Computed values

amorphous In-Ga-Zn-O (In:Ga:Zn = 1:2:1), O atom (neighbours Ga at 1.89 Å (which has 4 O), Ga at 1.94 Å (5 O), Ga at 1.95 Å (4 O); 3.29 Å from the defect) at an O vacancy (charge +2; the missing O was bonded to 1 In and 2 Ga; nearest metals Ga at 2.1 Å, Ga at 2.3 Å, In at 3.2 Å, In at 3.4 Å and Ga at 3.5 Å), 1 eV broadening, energy scale calibrated to ZnO's measured peak by r2SCAN with a full core hole (remark: such values missed their lab check; a learned potential made the glass; the structure isn't a minimum in HSE06; includes a lasting rearrangement of the glass) → oxygen K-edge XAS onset (0.25 Mb cross-section threshold) 532.64 eV, O K-edge absorption centroid position in the 528–548 eV window 538.80 eV, O K-edge XAS peak position (only peak) 534.2 eV
a-InZnO (In:Zn = 1:3), O atom (neighbours Zn at 2.09 Å (which has 4 O), In at 2.17 Å (6 O), In at 2.26 Å (6 O), In at 2.27 Å (6 O), Zn at 2.34 Å (4 O)), defect-free, quenched sample 7, rearranged to a lower form, 1 eV broadening, energy scale calibrated to ZnO's measured peak by r2SCAN with a full core hole (remark: such values missed their lab check; a learned potential made the glass) → oxygen K-edge XAS onset (0.25 Mb cross-section threshold) 531.61 eV, O K-edge absorption centroid position in the 528–548 eV window 538.25 eV, O K-edge NEXAFS peak position (1st of 3) 533.1 eV, O K-edge XAS peak position (peak 2 of 3) 535.9 eV, O K-edge XANES peak position (peak 3 of 3) 537.7 eV
a-InGaO (In:Ga = 3:1), O atom (of a hydroxyl; neighbours In at 2.24 Å (which has 6 O), In at 2.40 Å (6 O), In at 2.47 Å (6 O); H at 0.977 Å; 0.98 Å from the defect) at interstitial H (charge +1; as a hydroxyl; nearest metals In at 2.4 Å, In at 2.6 Å, In at 2.6 Å, In at 2.8 Å and In at 2.9 Å), 1 eV broadening, energy scale calibrated to ZnO's measured peak by r2SCAN with half a core hole (remark: such values missed their lab check; a learned potential made the glass) → oxygen K-edge XAS onset (0.25 Mb cross-section threshold) 532.76 eV, O K-edge absorption centroid position in the 528–548 eV window 539.52 eV, O K-edge NEXAFS peak position (1st of 3) 534.0 eV, O K-edge XAS peak position (peak 2 of 3) 538.3 eV, O K-edge XANES peak position (peak 3 of 3) 540.1 eV
a-InGaO (In:Ga = 1:5), O atom (neighbours Ga at 1.83 Å (which has 4 O), Ga at 2.01 Å (5 O), In at 2.24 Å (5 O); 3.27 Å from the defect) at an O vacancy (charge 0; the missing O was bonded to 2 In and 2 Ga; nearest metals In at 2.0 Å, In at 2.0 Å, Ga at 2.1 Å, Ga at 2.5 Å and Ga at 3.1 Å), 1 eV broadening, energy scale calibrated to ZnO's measured peak by r2SCAN with a full core hole (remark: such values missed their lab check; a learned potential made the glass) → oxygen K-edge XAS onset (0.25 Mb cross-section threshold) 531.72 eV, O K-edge absorption centroid position in the 528–548 eV window 538.51 eV, O K-edge NEXAFS peak position (1st of 2) 534.2 eV, O K-edge XAS peak position (peak 2 of 2) 540.5 eV
amorphous In-Ga-Zn-O (In:Ga:Zn = 5:1:3), O atom (neighbours Ga at 1.82 Å (which has 4 O), Zn at 1.94 Å (4 O), Zn at 2.10 Å (5 O)), defect-free, quenched sample 5, 1 eV broadening, energy scale calibrated to ZnO's measured peak by r2SCAN with a full core hole (remark: such values missed their lab check; a learned potential made the glass) → oxygen K-edge XAS onset (0.25 Mb cross-section threshold) 531.66 eV, O K-edge absorption centroid position in the 528–548 eV window 538.27 eV, O K-edge NEXAFS peak position (1st of 2) 535.0 eV, O K-edge XAS peak position (peak 2 of 2) 537.5 eV
a-GaZnO (Ga:Zn = 2:1), O atom (neighbours Ga at 1.94 Å (which has 4 O), Ga at 1.96 Å (4 O), Ga at 1.99 Å (4 O)), defect-free, quenched sample 3, 1 eV broadening, energy scale calibrated to ZnO's measured peak by LAK with a full core hole on r2SCAN geometries (remark: such values missed their lab check; a learned potential made the glass) → oxygen K-edge XAS onset (0.25 Mb cross-section threshold) 532.97 eV, O K-edge absorption centroid position in the 528–548 eV window 538.29 eV, O K-edge NEXAFS peak position (1st of 2) 534.5 eV, O K-edge XAS peak position (peak 2 of 2) 538.2 eV
amorphous In-Zn oxide (In:Zn = 1:2), random O atom, defect-free by r2SCAN with half a core hole (remark: such values missed their lab check; a learned potential made the glass) → mean O K-edge onset energy of the 6 sites coordinated by 3 In and 1 Zn (at a cross section of 0.25 Mb, 1 eV broadening, aligned to the experimental ZnO peak) 531.46 eV, mean O K-edge onset energy of the 19 sites coordinated by 1 In and 3 Zn (at a cross section of 0.25 Mb, 1 eV broadening, aligned to the experimental ZnO peak) 531.73 eV, O K-edge onset for O bonded to 4 Zn (σ = 0.25 Mb, 1 eV broadening, calibrated to expt. ZnO peak, avg. of 3 sites) 532.15 eV, center of gravity of the O K-edge absorption from 528 to 548 eV (mean of 56 sites, 1 eV broadening, energy scale calibrated to the measured ZnO peak) 538.56 eV, lowest of 56 site-resolved oxygen K-edge absorption centroids (taken from 528 to 548 eV, spectra broadened by 1 eV and calibrated to the experimental ZnO peak) 537.90 eV, highest of 56 site-resolved oxygen K-edge absorption centroids (taken from 528 to 548 eV, spectra broadened by 1 eV and calibrated to the experimental ZnO peak) 539.13 eV
amorphous In-Ga-Zn oxide (In:Ga:Zn = 2:3:1), O atom (neighbours In at 2.09 Å (which has 5 O), In at 2.09 Å (5 O), Ga at 2.09 Å (6 O)), defect-free, quenched sample 4, 1 eV broadening, energy scale calibrated to ZnO's measured peak by LAK with a full core hole on r2SCAN geometries (remark: such values missed their lab check; a learned potential made the glass) → oxygen K-edge XAS onset (0.25 Mb cross-section threshold) 531.12 eV, O K-edge absorption centroid position in the 528–548 eV window 538.28 eV, O K-edge NEXAFS peak position (1st of 4) 532.9 eV, O K-edge XAS peak position (peak 2 of 4) 534.8 eV, O K-edge XANES peak position (peak 3 of 4) 538.1 eV, position of the 4th of 4 absorption peaks at the O K edge 545.4 eV
amorphous InGaZnO4 (cooled at 3 K/ps), O atom (neighbours Zn at 2.03 Å (which has 5 O), In at 2.11 Å (5 O), In at 2.19 Å (6 O), Zn at 2.21 Å (5 O)), defect-free, quenched sample 5, 1 eV broadening, energy scale calibrated to ZnO's measured peak by LAK with a full core hole on r2SCAN geometries (remark: such values missed their lab check; a learned potential made the glass) → oxygen K-edge XAS onset (0.25 Mb cross-section threshold) 531.19 eV, O K-edge absorption centroid position in the 528–548 eV window 538.32 eV, O K-edge NEXAFS peak position (1st of 3) 532.7 eV, O K-edge XAS peak position (peak 2 of 3) 535.6 eV, O K-edge XANES peak position (peak 3 of 3) 539.5 eV
a-GaZnO (Ga:Zn = 1:1), O atom (neighbours Zn at 1.96 Å (which has 4 O), Zn at 1.98 Å (4 O), Zn at 2.02 Å (4 O), Zn at 2.09 Å (5 O)), defect-free, quenched sample 2, 1 eV broadening, energy scale calibrated to ZnO's measured peak by r2SCAN with a full core hole (remark: such values missed their lab check; a learned potential made the glass) → oxygen K-edge XAS onset (0.25 Mb cross-section threshold) 532.18 eV, O K-edge absorption centroid position in the 528–548 eV window 538.36 eV, O K-edge NEXAFS peak position (1st of 2) 534.0 eV, O K-edge XAS peak position (peak 2 of 2) 537.8 eV
a-InZnO (In:Zn = 5:1), O atom (neighbours In at 2.15 Å (which has 5 O), In at 2.19 Å (5 O), In at 2.23 Å (5 O), In at 2.62 Å (5 O); 1.94 Å from the defect) at an O vacancy (charge 0; the missing O was bonded to 4 In; nearest metals In at 2.0 Å, In at 2.1 Å, In at 2.3 Å, In at 2.4 Å and In at 3.5 Å), 1 eV broadening, energy scale calibrated to ZnO's measured peak by r2SCAN with half a core hole (remark: such values missed their lab check; a learned potential made the glass; it may ionize in a larger cell) → oxygen K-edge XAS onset (0.25 Mb cross-section threshold) 530.62 eV, O K-edge absorption centroid position in the 528–548 eV window 537.58 eV, O K-edge NEXAFS peak position (1st of 2) 533.0 eV, O K-edge XAS peak position (peak 2 of 2) 537.8 eV
a-InZnO (In:Zn = 1:5), O atom (neighbours Zn at 1.96 Å (which has 4 O), Zn at 2.00 Å (5 O), In at 2.16 Å (6 O), In at 2.18 Å (6 O)), defect-free, quenched sample 1, 1 eV broadening, energy scale calibrated to ZnO's measured peak by r2SCAN with half a core hole (remark: such values missed their lab check; a learned potential made the glass) → oxygen K-edge XAS onset (0.25 Mb cross-section threshold) 531.44 eV, O K-edge absorption centroid position in the 528–548 eV window 538.90 eV, O K-edge NEXAFS peak position (1st of 2) 534.7 eV, O K-edge XAS peak position (peak 2 of 2) 539.1 eV
a-InZnO (In:Zn = 2:1), O atom (neighbours Zn at 1.98 Å (which has 4 O), In at 2.15 Å (5 O), In at 2.21 Å (6 O), In at 2.22 Å (5 O)), defect-free, quenched sample 8, 1 eV broadening, energy scale calibrated to ZnO's measured peak by r2SCAN with a full core hole (remark: such values missed their lab check; a learned potential made the glass) → oxygen K-edge XAS onset (0.25 Mb cross-section threshold) 531.82 eV, O K-edge absorption centroid position in the 528–548 eV window 538.12 eV, O K-edge NEXAFS peak position (1st of 2) 533.9 eV, O K-edge XAS peak position (peak 2 of 2) 537.4 eV
amorphous In-Ga-Zn-O (In:Ga:Zn = 1:4:1), O atom (neighbours Ga at 1.84 Å (which has 4 O), Ga at 1.87 Å (4 O), Ga at 2.04 Å (6 O)), defect-free, quenched sample 3, 1 eV broadening, energy scale calibrated to ZnO's measured peak by LAK with a full core hole on r2SCAN geometries (remark: such values missed their lab check; a learned potential made the glass) → oxygen K-edge XAS onset (0.25 Mb cross-section threshold) 532.52 eV, O K-edge absorption centroid position in the 528–548 eV window 538.75 eV, O K-edge NEXAFS peak position (1st of 2) 536.0 eV, O K-edge XAS peak position (peak 2 of 2) 538.9 eV
amorphous In-Ga-Zn oxide (In:Ga:Zn = 4:1:1), O atom (neighbours In at 2.09 Å (which has 6 O), In at 2.10 Å (5 O), In at 2.11 Å (6 O)), defect-free, quenched sample 5, 1 eV broadening, energy scale calibrated to ZnO's measured peak by r2SCAN with a full core hole (remark: such values missed their lab check; a learned potential made the glass) → oxygen K-edge XAS onset (0.25 Mb cross-section threshold) 531.39 eV, O K-edge absorption centroid position in the 528–548 eV window 538.07 eV, O K-edge NEXAFS peak position (1st of 2) 533.1 eV, O K-edge XAS peak position (peak 2 of 2) 537.8 eV
amorphous In-Ga-Zn oxide (In:Ga:Zn = 2:1:1), O atom (neighbours Ga at 1.80 Å (which has 4 O), In at 2.05 Å (6 O), In at 2.16 Å (6 O); 2.2 Å from the defect) at an O vacancy (charge +2; the missing O was bonded to 1 In and 2 Ga; nearest metals Ga at 2.3 Å, In at 2.5 Å, Ga at 2.6 Å, In at 3.1 Å and In at 3.6 Å), 1 eV broadening, energy scale calibrated to ZnO's measured peak by r2SCAN with a full core hole (remark: such values missed their lab check; a learned potential made the glass) → oxygen K-edge XAS onset (0.25 Mb cross-section threshold) 532.31 eV, O K-edge absorption centroid position in the 528–548 eV window 538.46 eV, O K-edge NEXAFS peak position (1st of 2) 534.4 eV, O K-edge XAS peak position (peak 2 of 2) 545.7 eV
amorphous In-Ga-Zn-O (In:Ga:Zn = 10:1:1), O atom (neighbours Ga at 1.88 Å (which has 5 O), Zn at 1.93 Å (4 O), In at 2.13 Å (5 O); 1.88 Å from the defect) at an O vacancy (charge +2; the missing O was bonded to 2 In and 1 Zn; nearest metals Zn at 2.2 Å, In at 2.3 Å, In at 2.9 Å, Ga at 3.0 Å and In at 3.6 Å), 1 eV broadening, energy scale calibrated to ZnO's measured peak by r2SCAN with a full core hole (remark: such values missed their lab check; a learned potential made the glass) → oxygen K-edge XAS onset (0.25 Mb cross-section threshold) 531.79 eV, O K-edge absorption centroid position in the 528–548 eV window 538.58 eV, O K-edge NEXAFS peak position (1st of 4) 534.4 eV, O K-edge XAS peak position (peak 2 of 4) 536.9 eV, O K-edge XANES peak position (peak 3 of 4) 539.4 eV, position of the 4th of 4 absorption peaks at the O K edge 542.9 eV
a-InGaO (In:Ga = 1:1), O atom (neighbours Ga at 1.89 Å (which has 5 O), Ga at 1.89 Å (5 O), In at 2.17 Å (6 O)), defect-free, quenched sample 8, 1 eV broadening, energy scale calibrated to ZnO's measured peak by r2SCAN with a full core hole (remark: such values missed their lab check; a learned potential made the glass) → oxygen K-edge XAS onset (0.25 Mb cross-section threshold) 531.79 eV, O K-edge absorption centroid position in the 528–548 eV window 538.92 eV, O K-edge NEXAFS peak position (1st of 3) 533.4 eV, O K-edge XAS peak position (peak 2 of 3) 536.9 eV, O K-edge XANES peak position (peak 3 of 3) 541.2 eV
a-GaZnO (Ga:Zn = 5:1), O atom (neighbours Ga at 1.91 Å (which has 5 O), Ga at 1.92 Å (5 O), Zn at 2.02 Å (5 O); 2.94 Å from the defect) at an O vacancy (charge 0; the missing O was bonded to 2 Ga and 2 Zn; nearest metals Ga at 1.5 Å, Ga at 1.7 Å, Zn at 2.5 Å, Zn at 2.6 Å and Ga at 3.3 Å), 1 eV broadening, energy scale calibrated to ZnO's measured peak by r2SCAN with half a core hole (remark: such values missed their lab check; a learned potential made the glass) → oxygen K-edge XAS onset (0.25 Mb cross-section threshold) 531.68 eV, O K-edge absorption centroid position in the 528–548 eV window 539.21 eV, O K-edge NEXAFS peak position (1st of 3) 535.2 eV, O K-edge XAS peak position (peak 2 of 3) 539.4 eV, O K-edge XANES peak position (peak 3 of 3) 542.0 eV
amorphous In-Ga oxide (In:Ga = 1:2), O atom (neighbours Ga at 1.81 Å (which has 4 O), Ga at 1.95 Å (5 O), In at 2.22 Å (6 O); 2.66 Å from the defect) at an O vacancy (charge 0; the missing O was bonded to 1 In and 3 Ga; nearest metals Ga at 1.6 Å, Ga at 1.7 Å, Ga at 2.3 Å, In at 2.7 Å and Ga at 3.2 Å), 1 eV broadening, energy scale calibrated to ZnO's measured peak by r2SCAN with a full core hole (remark: such values missed their lab check; a learned potential made the glass) → oxygen K-edge XAS onset (0.25 Mb cross-section threshold) 531.89 eV, O K-edge absorption centroid position in the 528–548 eV window 538.66 eV, O K-edge NEXAFS peak position (1st of 5) 533.0 eV, O K-edge XAS peak position (peak 2 of 5) 534.5 eV, O K-edge XANES peak position (peak 3 of 5) 536.2 eV, position of the 4th of 5 absorption peaks at the O K edge 539.0 eV
amorphous In-Ga-Zn oxide (In:Ga:Zn = 1:3:2), O atom (neighbours Ga at 1.88 Å (which has 4 O), Ga at 1.96 Å (5 O), In at 2.20 Å (5 O), Zn at 2.37 Å (5 O)), defect-free, quenched sample 5, 1 eV broadening, energy scale calibrated to ZnO's measured peak by LAK with a full core hole on r2SCAN geometries (remark: such values missed their lab check; a learned potential made the glass) → oxygen K-edge XAS onset (0.25 Mb cross-section threshold) 532.12 eV, O K-edge absorption centroid position in the 528–548 eV window 538.67 eV, O K-edge NEXAFS peak position (1st of 3) 533.6 eV, O K-edge XAS peak position (peak 2 of 3) 536.3 eV, O K-edge XANES peak position (peak 3 of 3) 540.7 eV
amorphous In-Ga-Zn-O (In:Ga:Zn = 5:1:6), O atom (neighbours In at 2.05 Å (which has 5 O), In at 2.07 Å (6 O), In at 2.08 Å (5 O)), defect-free, quenched sample 5, 1 eV broadening, energy scale calibrated to ZnO's measured peak by r2SCAN with half a core hole (remark: such values missed their lab check; a learned potential made the glass) → oxygen K-edge XAS onset (0.25 Mb cross-section threshold) 531.19 eV, O K-edge absorption centroid position in the 528–548 eV window 538.53 eV, O K-edge NEXAFS peak position (1st of 4) 533.5 eV, O K-edge XAS peak position (peak 2 of 4) 534.7 eV, O K-edge XANES peak position (peak 3 of 4) 537.3 eV, position of the 4th of 4 absorption peaks at the O K edge 539.9 eV
amorphous In-Ga-Zn-O (In:Ga:Zn = 2:2:1), O atom (neighbours Ga at 1.86 Å (which has 4 O), Zn at 1.95 Å (4 O), Zn at 1.97 Å (4 O)), defect-free, quenched sample 5, 1 eV broadening, energy scale calibrated to ZnO's measured peak by LAK with a full core hole on r2SCAN geometries (remark: such values missed their lab check; a learned potential made the glass) → oxygen K-edge XAS onset (0.25 Mb cross-section threshold) 532.25 eV, O K-edge absorption centroid position in the 528–548 eV window 538.40 eV, O K-edge NEXAFS peak position (1st of 2) 535.5 eV, O K-edge XAS peak position (peak 2 of 2) 538.9 eV
amorphous In2O3, O atom (neighbours In at 2.05 Å (which has 6 O), In at 2.05 Å (5 O), In at 2.15 Å (6 O)), defect-free, quenched sample 6, 1 eV broadening, energy scale calibrated to ZnO's measured peak by LAK with a full core hole on r2SCAN geometries (remark: such values missed their lab check; a learned potential made the glass) → oxygen K-edge XAS onset (0.25 Mb cross-section threshold) 531.09 eV, O K-edge absorption centroid position in the 528–548 eV window 538.23 eV, O K-edge NEXAFS peak position (1st of 3) 533.3 eV, O K-edge XAS peak position (peak 2 of 3) 537.5 eV, O K-edge XANES peak position (peak 3 of 3) 542.6 eV